- Mg2BaSi2 in I4/mmm, tetragonal: r²SCAN unscreened plasma energy of free electrons 1.98 eV, least unscreened plasma energy over polarisations 1.69 eV, lowest plasmon 12.21 eV, sunlight absorbed by an opaque piece 55 %, daylight through a 10 nm film 23 %, width of hyperbolic range 0.00 eV
- LaY2Ag6 in P6/mmm: r²SCAN unscreened plasma energy of free electrons 4.53 eV, least unscreened plasma energy over polarisations 3.83 eV, lowest plasmon 10.17 eV, plasmonic quality −ε1/ε2 at 633 nm 1.2, sunlight absorbed by an opaque piece 31 %, daylight through a 10 nm film 42 %
- GaCrNb6 in Pm-3, cubic: r²SCAN unscreened plasma energy of free electrons 3.29 eV, lowest plasmon 19.89 eV, plasmonic quality −ε1/ε2 at 633 nm 0.34, sunlight absorbed by an opaque piece 33 %, daylight through a 10 nm film 15 %, mean interband ε2 from 800 to 2500 nm 69
- G-phase Ni16Hf6Ge7: r²SCAN unscreened plasma energy of free electrons 2.20 eV, lowest plasmon 19.05 eV, plasmonic quality −ε1/ε2 at 633 nm 0.07, sunlight absorbed by an opaque piece 42 %, daylight through a 10 nm film 23 %, mean interband ε2 from 800 to 2500 nm 44
- Rh2NiY in R-3m, rhombohedral: r²SCAN unscreened plasma energy of free electrons 3.31 eV, least unscreened plasma energy over polarisations 2.93 eV, lowest plasmon 9.66 eV, plasmonic quality −ε1/ε2 at 633 nm 0.55, sunlight absorbed by an opaque piece 32 %, daylight through a 10 nm film 20 %
- ZnIrRh2 in Cm, monoclinic: r²SCAN unscreened plasma energy of free electrons 5.44 eV, least unscreened plasma energy over polarisations 3.37 eV, plasmonic quality −ε1/ε2 at 633 nm 0.60, sunlight absorbed by an opaque piece 27 %, daylight through a 10 nm film 14 %, width of hyperbolic range 0.00 eV
- Bi5Y4La in Immm, orthorhombic: r2SCAN+rVV10 unscreened plasma energy of free electrons 1.94 eV, lowest plasmon 12.83 eV, sunlight absorbed by an opaque piece 59 %, daylight through a 10 nm film 32 %, width of hyperbolic range 0.00 eV, mean interband ε2 from 800 to 2500 nm 9.3
- Zn2Au5Pd4 in P2/m, monoclinic: r²SCAN unscreened plasma energy of free electrons 6.32 eV, least unscreened plasma energy over polarisations 5.92 eV, plasmonic quality −ε1/ε2 at 633 nm 0.37, sunlight absorbed by an opaque piece 34 %, daylight through a 10 nm film 29 %, width of hyperbolic range 0.00 eV